formula	space group	case	theory	result
AuCuNiSn	Pmn2<sub>1</sub>	uniaxially strained by +1% along [001], zero transverse strain	DFT-PBE	average distance from each atom to its closest neighbor 2.704 angstrom; d<sub>min</sub>(Au–first shell) 2.717 angstrom; longest center-to-vertex distance in the Au coordination polyhedron 2.996 angstrom
NTiW	Cm	under biaxial strain of -2.25% in the (001) plane, other dimensions fixed	DFT-r2SCAN	average distance from each atom to its closest neighbor 2.044 angstrom; d<sub>min</sub>(Ti–first shell) 2.015 angstrom; longest center-to-vertex distance in the Ti coordination polyhedron 2.062 angstrom
rutile-type silica	-	strained +1.2% in shear between [100] and [001]	DFT (LDA)	average distance from each atom to its closest neighbor 1.754 angstrom; d<sub>min</sub>(O–first shell) 1.754 angstrom; longest center-to-vertex distance in the O coordination polyhedron 1.798 angstrom
Al<sub>6</sub>N<sub>5</sub>P	P3m1	in the Ga<sub>6</sub>N<sub>5</sub>P lattice	DFT-r2SCAN	average distance from each atom to its closest neighbor 1.973 angstrom; average distance from the Al site to its first coordination shell 1.975 angstrom
Cl<sub>4</sub>MgZn	C2/m	under biaxial strain of +3.6% in the (100) plane, other dimensions fixed	PBE+D3(BJ)	average distance from each atom to its closest neighbor 2.514 angstrom; d<sub>min</sub>(Mg–first shell) 2.532 angstrom; longest center-to-vertex distance in the Mg coordination polyhedron 2.540 angstrom
Fe<sub>5</sub>Ni<sub>3</sub>	C222	under biaxial strain of +2% in the (001) plane, other dimensions fixed	DFT-PBEsol	average distance from each atom to its closest neighbor 2.453 angstrom; d<sub>min</sub>(Ni–first shell) 2.434 angstrom; longest center-to-vertex distance in the Ni coordination polyhedron 2.546 angstrom
Cd<sub>2</sub>Te<sub>3</sub>Zn	Imm2	under biaxial strain of -3% in the (010) plane, other dimensions fixed	DFT-PBEsol	average distance from each atom to its closest neighbor 2.639 angstrom; d<sub>min</sub>(Zn–first shell) 2.581 angstrom; longest center-to-vertex distance in the Zn coordination polyhedron 2.594 angstrom
tin telluride	-	2D form, -0.75% in-plane uniaxial strain perpendicular to the shortest lattice vector	DFT-PBEsol	average distance from each atom to its closest neighbor 2.886 angstrom; distance between the outermost atomic planes 3.139 angstrom; d<sub>min</sub>(Sn–first shell) 2.886 angstrom; longest center-to-vertex distance in the Sn coordination polyhedron 3.170 angstrom; in-plane lateral strain 0.416 %
Ni3Sn2Sb2	Cm	-2.4% biaxial strain in the (001) plane, other dimensions held	DFT-PBEsol	average distance from each atom to its closest neighbor 2.520 angstrom; d<sub>min</sub>(Ni–first shell) 2.451 angstrom; longest center-to-vertex distance in the Ni coordination polyhedron 2.783 angstrom
HfCoVSi2	I-4m2	on the lattice of HfCoNiSi2	DFT-PBEsol	average distance from each atom to its closest neighbor 2.350 angstrom; mean distance between the vanadium site and the 4 closest atoms 2.261 angstrom
CdCu<sub>2</sub>GeO<sub>4</sub>	I4mm	in the Cu<sub>2</sub>CdSnO<sub>4</sub> lattice	DFT-r2SCAN	average distance from each atom to its closest neighbor 2.027 angstrom; mean distance between the germanium site and the 4 closest atoms 2.003 angstrom
Ni<sub>3</sub>Pt<sub>5</sub>	Cmm2	under biaxial strain of +2% in the (100) plane, other dimensions fixed	DFT-PBE	average distance from each atom to its closest neighbor 2.674 angstrom; d<sub>min</sub>(Ni–first shell) 2.629 angstrom; longest center-to-vertex distance in the Ni coordination polyhedron 2.906 angstrom
Cd<sub>3</sub>MgO<sub>8</sub>Sn<sub>2</sub>	Pm	under biaxial strain of +2% in the (100) plane, other dimensions fixed	DFT-PBEsol	average distance from each atom to its closest neighbor 2.130 angstrom; d<sub>min</sub>(Cd–first shell) 2.230 angstrom; longest center-to-vertex distance in the Cd coordination polyhedron 2.618 angstrom
hexagonal Sn2RbAsBr2	P-6m2, hexagonal	+1.5% shear strain between [1-100] and [11-20]	DFT-PBEsol	average distance from each atom to its closest neighbor 3.103 angstrom; d<sub>min</sub>(As–first shell) 2.936 angstrom; longest center-to-vertex distance in the As coordination polyhedron 2.953 angstrom
ZrAl5C6	C2/m	+3% shear strain between [010] and [001]	DFT-r2SCAN	average distance from each atom to its closest neighbor 2.122 angstrom; d<sub>min</sub>(C–first shell) 2.084 angstrom; longest center-to-vertex distance in the C coordination polyhedron 2.248 angstrom
GePt<sub>4</sub>Si	P-6m2	in the Ni<sub>4</sub>GeSi lattice	DFT-PBE	average distance from each atom to its closest neighbor 2.363 angstrom; average distance from the Pt site to its first coordination shell 2.563 angstrom